Crystal & System & Theory & Remark & Result \\
\hline
a-Si$_3$N$_4$ with an areal density of 4.3 per nm² for NH$_2$ and 4.3 per nm² for NH & (cyclopentadienyl)tris(dimethylamido)hafnium adsorbed, 1.16 nm² slab cell, gas phase at 10 Pa & transition-state theory on ωB97M-V//r2SCAN+rVV10 & not checked against measurements; a lower, reacted state exists; one patch of a glass that a learned potential made; the slab has a lower form & log10 of the equilibrium site occupancy (fraction of sites) by the intact molecule at 250 °C, neglecting reactions -4.5 \\
amorphous WO$_3$ with 4.1 OH/nm² (model of the native oxide on W) & MoCl5 adsorbed on a full inhibitor layer of ethanol (bound by EtOH + OH* → C2H5O* + H2O; 3.4 per nm²), 1.46 nm² slab cell, gas phase at 10 Pa & transition-state theory on rev-vdW-DF2//r2SCAN+rVV10 & not checked against measurements; one patch of a glass that a learned potential made; with estimated vibrations & log10 of the equilibrium site occupancy (fraction of sites) by the intact molecule at 400 °C, neglecting reactions -7.5 \\
Cu2O(100) with 5.6 bridging OH per nm² (a model of copper's native oxide), carrying the product of O-H* + Mo(MeCp)(CO)2(NO) → O-Mo(CO)2(NO)* + MeCpH & H2 adsorbed, 1.43 nm² slab cell, gas phase at 10 Pa & transition-state theory on HSE06-D3(BJ)//r2SCAN+rVV10 & not checked against measurements & log10 of the equilibrium site occupancy (fraction of sites) by the intact molecule at 250 °C, neglecting reactions -9.2 \\
amorphous HfO$_2$ film surface with an areal OH density of 6.7/nm² & GaCl3 adsorbed on a full inhibitor layer of aniline (bound by aniline + OH* → C6H6N* + H2O; 4.2 per nm²), 1.19 nm² slab cell, gas phase at 10 Pa & transition-state theory on optB88-vdW//r2SCAN+rVV10 & not checked against measurements; one patch of a glass that a learned potential made; with estimated vibrations & log10 of the equilibrium site occupancy (fraction of sites) by the intact molecule at 250 °C, neglecting reactions -4.1 \\
amorphous SiO2 with 4.1 OH per nm² & dicarbonyl(methylcyclopentadienyl)(nitrosyl)molybdenum adsorbed on a full inhibitor layer of bis(dimethylamino)dimethylsilane (bound by SiMe2(NMe2)2 + H* → SiC4H12N* + C2H7N; 2.1 per nm²), less one molecule per cell,, 1.45 nm² cell, gas at 10 Pa & transition-state theory on HSE06-D3(BJ)//r2SCAN+rVV10 & not checked against measurements; one patch of a glass that a learned potential made; the reference layer relaxed to a lower form; the slab has a lower form; with estimated vibrations & log10 of the equilibrium site occupancy (fraction of sites) by the intact molecule at 250 °C, neglecting reactions -6.6 \\
bare TiN(100) & hydridodimethylaluminium adsorbed on a full inhibitor layer of aniline (bound by aniline → C6H6N* + ½ H2; 4.5 per nm²), less one molecule per cell,, 1.78 nm² cell, gas at 10 Pa & transition-state theory on rev-vdW-DF2//r2SCAN+rVV10 & not checked against measurements; with estimated vibrations & log10 of the equilibrium site occupancy (fraction of sites) by the intact molecule at 250 °C, neglecting reactions 0.0 \\
W(110) (clean surface) & Hf(NO3)4 adsorbed on a full inhibitor layer of butanethiol (bound by BuSH → C4H9S* + ½ H2; 6.1 per nm²), less one molecule per cell,, 1.48 nm² slab cell, gas phase at 10 Pa & transition-state theory on optB88-vdW//r2SCAN+rVV10 & not checked against measurements; the adsorbed precursor is ionized, so this holds only at about one per cell; the reference layer relaxed to a lower form; with estimated vibrations & log10 of the equilibrium site occupancy (fraction of sites) by the intact molecule at 250 °C, neglecting reactions -1.8 \\
bare Ru(0001) & tris(dimethylamino)silane adsorbed on a full inhibitor layer of butanethiol (bound by BuSH → C4H9S* + ½ H2; 5.7 per nm²), less one molecule per cell,, 1.57 nm² cell, gas at 10 Pa & transition-state theory on rev-vdW-DF2//r2SCAN+rVV10 & not checked against measurements; with estimated vibrations & log10 of the equilibrium site occupancy (fraction of sites) by the intact molecule at 250 °C, neglecting reactions -10.1 \\
Mo(110) (clean surface) & tris(tert-butoxy)(hydroxy)silane adsorbed on a full inhibitor layer of aniline (bound by aniline → C6H6N* + ½ H2; 2.6 per nm²), less one molecule per cell,, 1.54 nm² slab cell, gas phase at 10 Pa & transition-state theory on optB88-vdW//r2SCAN+rVV10 & not checked against measurements; with estimated vibrations & log10 of the equilibrium site occupancy (fraction of sites) by the intact molecule at 250 °C, neglecting reactions -1.4 \\
OH-terminated hexagonal La$_2$O$_3$(0001) at a coverage of 10.0 OH nm⁻² & tetrakis(dimethylamido)hafnium adsorbed, 1.20 nm² slab cell, gas phase at 10 Pa & transition-state theory on optB88-vdW//r2SCAN+rVV10 & not checked against measurements; includes a rearrangement of the surface; the slab has a lower form; the surface has many forms, and lower ones may exist & log10 of the equilibrium site occupancy (fraction of sites) by the intact molecule at 250 °C, neglecting reactions -4.0 \\
bare Pt(111) & H2O adsorbed on a full inhibitor layer of acetylacetone (enol) (bound by Hacac → C5H7O2* + ½ H2; 2.4 per nm²), 1.67 nm² cell, gas at 10 Pa & transition-state theory on r2SCAN+rVV10 & this method missed its lab check on layers' densities and losses & log10 of the equilibrium site occupancy (fraction of sites) by the intact molecule at 250 °C, neglecting reactions -7.3 \\
amorphous InGaZnO$_4$ film surface with an areal OH density of 6.9/nm² & tetrakis(tert-butoxo)hafnium adsorbed, 2.33 nm² slab cell, gas phase at 10 Pa & transition-state theory on rev-vdW-DF2//r2SCAN+rVV10 & not checked against measurements; includes a rearrangement of the surface; one patch of a glass that a learned potential made; the adsorbed molecule has a nearly broken bond; the slab has a lower form & log10 of the equilibrium site occupancy (fraction of sites) by the intact molecule at 250 °C, neglecting reactions 0.0 \\
Ir(111) (clean surface) & HfCl4 adsorbed on a full inhibitor layer of aniline (bound by aniline → aniline*; 1.3 per nm²), less one molecule per cell,, 1.59 nm² slab cell, gas phase at 10 Pa & transition-state theory on rev-vdW-DF2//r2SCAN+rVV10 & not checked against measurements; a better pose may have been missed; with estimated vibrations & log10 of the equilibrium site occupancy (fraction of sites) by the intact molecule at 250 °C, neglecting reactions 0.0 \\
non-crystalline RuO$_2$ skin on Ru(0001) carrying 3.8 OH groups per nm² (native oxide of ruthenium, modelled) & tricarbonyl(1,3-cyclohexadiene)ruthenium adsorbed, 1.57 nm² slab cell, gas phase at 10 Pa & transition-state theory on r2SCAN+rVV10 & not checked against measurements; a lower, reacted state exists; one patch of a glass that a learned potential made & log10 of the equilibrium site occupancy (fraction of sites) by the intact molecule at 250 °C, neglecting reactions -4.6 \\
Cu(111) (clean surface) & HfCl4 adsorbed on a full inhibitor layer of imidazole (bound by imidazole → C3H3N2* + ½ H2; 6.1 per nm²), 1.48 nm² slab cell, gas phase at 10 Pa & transition-state theory on optB88-vdW//r2SCAN+rVV10 & not checked against measurements; with estimated vibrations & log10 of the equilibrium site occupancy (fraction of sites) by the intact molecule at 250 °C, neglecting reactions -8.0 \\
amorphous TiO$_2$ film surface with an areal OH density of 4.1/nm² & bis(acetylacetonato)dicarbonylruthenium adsorbed, 1.46 nm² slab cell, gas phase at 10 Pa & transition-state theory on HSE06-D3(BJ)//r2SCAN+rVV10 & not checked against measurements; a lower, reacted state exists; one patch of a glass that a learned potential made & log10 of the equilibrium site occupancy (fraction of sites) by the intact molecule at 250 °C, neglecting reactions -3.2 \\
clean c-TaN(100), distorted & tris(acetylacetonato)ruthenium adsorbed, 1.54 nm² slab cell, gas phase at 10 Pa & transition-state theory on optB88-vdW//r2SCAN+rVV10 & not checked against measurements; a structure isn't fully relaxed; crowded by its periodic images; its electronic state is in doubt; the adsorbed molecule has a nearly broken bond; the ideal slab's distortion is peculiar to this cell & log10 of the equilibrium site occupancy (fraction of sites) by the intact molecule at 250 °C, neglecting reactions 0.0 \\
clean C54-TiSi$_2$(001) & H2O adsorbed on a full inhibitor layer of aniline (bound by aniline → C6H6N* + H*; 4.5 per nm²), 1.57 nm² slab cell, gas phase at 10 Pa & transition-state theory on optB88-vdW//r2SCAN+rVV10 & r2SCAN+rVV10 missed its lab check on layers' densities and losses; the slab has a lower form & log10 of the equilibrium site occupancy (fraction of sites) by the intact molecule at 250 °C, neglecting reactions -4.8 \\
(0001) surface of cobalt with all fcc hollow sites occupied by hydrogen atoms & MoF6 adsorbed, 0.84 nm² slab cell, gas phase at 10 Pa & transition-state theory on r2SCAN+rVV10 & not checked against measurements; another reaction may be faster; crowded by its periodic images; the adsorbed molecule is an ion & log10 of the equilibrium site occupancy (fraction of sites) by the intact molecule at 250 °C, neglecting reactions -4.9 \\
amorphous MoO$_3$ with 4.1 OH/nm² (model of the native oxide on Mo) & bis(ethylcyclopentadienyl)ruthenium adsorbed on a full inhibitor layer of butanethiol (bound by BuSH + OH* → C4H9S* + H2O; 4.1 per nm²), less one molecule per cell,, 1.46 nm² slab cell, gas phase at 10 Pa & transition-state theory on optB88-vdW//r2SCAN+rVV10 & not checked against measurements; one patch of a glass that a learned potential made; with estimated vibrations & log10 of the equilibrium site occupancy (fraction of sites) by the intact molecule at 250 °C, neglecting reactions -1.9 \\
Si(100)-2×1 fully covered by H–Si–Si–NH$_2$ dimers with the same orientation along the row & MoCl5 adsorbed, 1.18 nm² slab cell, gas phase at 10 Pa & transition-state theory on optB88-vdW//r2SCAN+rVV10 & not checked against measurements; includes a rearrangement of the surface; the adsorbed molecule has a nearly broken bond & log10 of the equilibrium site occupancy (fraction of sites) by the intact molecule at 250 °C, neglecting reactions 0.0 \\
model of the native oxide film on cobalt, wurtzite CoO(0001) with bridging OH at a surface density of 5.7 nm⁻² & MoO2Cl2 adsorbed on a full inhibitor layer of butanethiol (bound by BuSH + OH* → C4H9S* + H2O; 5.7 per nm²), less one molecule per cell,, 1.40 nm² slab cell, gas phase at 10 Pa & transition-state theory on rev-vdW-DF2//r2SCAN+rVV10 & not checked against measurements; it binds more strongly between the inhibitors; rates may be too high at low temperature; this method nearly closes the oxide's gap; with estimated vibrations & log10 of the equilibrium site occupancy (fraction of sites) by the intact molecule at 400 °C, neglecting reactions -9.8 \\